Calculations on NbO$_{2}$F (P4/mmm, #123) with DFT (PBE) yield an energy of formation of -2.78 eV/atom. Calculations on TiSnS$_{2}$TeSe (P3m1, #156) (m/n superlattice, m = 1, n = 1) with DFT-LDA (remark: doubtful: it includes the strain energy of another functional's geometry) yield an energy of formation of -0.83 eV/atom.